## Al4AgPd (P4/mmm)
DFT (r2SCAN) results
density: 5.01 g/cc
energy above the convex hull of competing phases: 19 meV atom⁻¹
atomisation energy per atom: 3.89 eV per atom
N(E_F): 0.34 per eV per atom

## ZnPd5Se (P4/mmm)
r2SCAN, from the optical spectrum results
conduction-electron plasma energy: 2.97 eV

## chalcopyrite CdSnP2 (I-42d)
a learned potential, harmonic, on a structure that the potential relaxed and DFT didn't results
MLIP-predicted lowest ω_opt(Γ) (< 0 if imaginary): 58 cm^-1
highest zone-centre mode wavenumber from an ML force field neglecting LO/TO splitting: 360 cm^-1
minimum phonon frequency over cell-doubling q-points with a machine-learned interatomic potential (negative values denote imaginary frequencies): 49 cm^-1
most negative phonon frequency (MLIP, 0 if no imaginary modes): 0 cm^-1
MLIP maximum phonon frequency: 370 cm^-1
mean phonon frequency ⟨ω⟩ (MLIP): 207 cm^-1

## Al2Pb4O7 (P-3m1)
DFT (r2SCAN) results
electronic part of the relative permittivity at the r²SCAN level: 4.87

## MgPt2Be (P4/mmm)
DFT (r2SCAN) results
phonon-limited resistivity at 300 K along the most conductive direction (r2SCAN): 3.72 μΩ·cm
resistivity ratio of the least conductive to the most conductive direction at the r2SCAN level: 1.1
Ziman resistivity ρ_e-ph at T = 77 K (r²SCAN): 0.61 μΩ·cm
temperature coefficient of the phonon-limited resistivity at 300 K: 0.38 % per K
τ_Drude (300 K, r2SCAN): 22.5 fs
Drude plasma frequency calculated with r2SCAN: 7.40 eV

## PtPb2 (Pa-3)
DFT (PBE) results
volume: 26.9 Å³/atom

## VMgNaO4 (Cmcm)
r2SCAN, of the electrons alone, at long wavelengths results
n: 1.797
birefringence magnitude: 0.047

## ErNb4C5 (I4/m)
DFT (r2SCAN) results
volume: 11.8 Å³/atom

## MoLi2F5 (C2/m)
r2SCAN+U results
calculated smallest direct gap: 4.56 eV

## CuKH2 (C2/c)
DFT (r2SCAN) results
enthalpy of formation: -0.20 eV per atom

## AlMoNb2Zr2 (Cmcm)
DFT (PBEsol) results
volume: 18.5 Å³/atom

## Ac2RaTe3S3 (C2/m)
r2SCAN+rVV10, for the best-conducting or the mean polarisation results
lowest plasmon energy for the most conductive or the average polarisation: 2.63 eV

## ScSiS (P4/nmm)
PBEsol with the coupling to phonons results
Sommerfeld constant γ: 3.08 mJ/(mol K²)

## KNa3Pb4O6 (R3)
HSE06 with spin-orbit coupling results
proportion of conduction band edge spin polarization along one axis, HSE06 hybrid functional: 46 %
spin splitting at the bottom of the conduction band with the HSE06 hybrid functional: 143 meV
E_g (HSE06+SOC): 2.11 eV
proportion of spin along one axis at the top of the valence band (HSE06 functional): 33 %
HSE06 spin-splitting energy ΔE at the VBM: 14 meV
Rashba parameter at the conduction band minimum (HSE06): 1.09 eV Å

## BeCl2 (P-4m2)
r2SCAN+rVV10 results
magnetization M: 0.00 Bohr magnetons per atom

## AgNa2KBr4 (P4/mmm)
hybrid DFT (HSE06) results
calculated energy gap: 2.74 eV

## NdSbTe (P4/nmm)
r2SCAN+rVV10 results
volume: 29.7 Å³/atom

## RbTaP2O8 (C2/c), start: r²SCAN
G₀W₀@r2SCAN results
lowest direct QP gap from one-shot GW starting from r2SCAN: 6.64 eV
E_g,dir − E_g (G0W0 on r2SCAN): 0.04 eV

## NaSnSb (P63mc)
hybrid DFT (HSE06) results
calculated smallest direct gap: 0.67 eV

## KHfF5 (C2/c)
DFT (r2SCAN) results
ε_∞: 2.05
minimum optical phonon frequency at q = 0: -26 cm^-1
highest Γ-point phonon frequency including LO–TO splitting: 619 cm^-1

## W2TaKO9 (Cm)
DFT (r2SCAN) results
volume: 13.5 Å³/atom

## CaMgAg6 (P4/mmm)
DFT (r2SCAN) results
magnetization M: 0.00 Bohr magnetons per atom

## Sc5CsTe8 (C2/m), spin-unpolarized
r2SCAN+rVV10 results
density: 5.16 g/cc
atomisation energy per atom: 4.48 eV per atom

## BiRhDy (Pnma)
PBEsol, Reuss's bound at 300 K results
PBEsol-calculated K_Reuss at 300 K: 101.8 GPa

## SbIF2 (Amm2)
rev-vdW-DF2 results
enthalpy of formation: -1.59 eV per atom

## Sn3La5 (I4/mcm)
DFT (r2SCAN) results
enthalpy of formation: -0.83 eV per atom

## Mn2FeNi2 (I4/mmm)
DFT (r2SCAN) results
volume: 12.3 Å³/atom

## Cu2SrGe (R-3m)
DFT (PBEsol) results
density: 6.01 g/cc
N(E_F): 0.32 per eV per atom

## HfSr2Te4 (Pbam)
hybrid DFT (HSE06) results
calculated smallest direct gap: 1.02 eV

## Mg2PoI2 (R-3m), temperature: 300, bands: hse06, carriers: holes, doping: 19
strained cells' stresses (r2SCAN+rVV10) results
longitudinal modulus used as AMSET input: 41 GPa

## Sb2O3 (Iba2)
DFT (r2SCAN) results
electron effective mass: 0.58 mₑ

## Ba5Mg30P7 (P4/mmm)
DFT (r2SCAN) results
density: 2.64 g/cc
energy above the convex hull of competing phases: 72 meV atom⁻¹
atomisation energy per atom: 2.45 eV per atom
N(E_F): 0.30 per eV per atom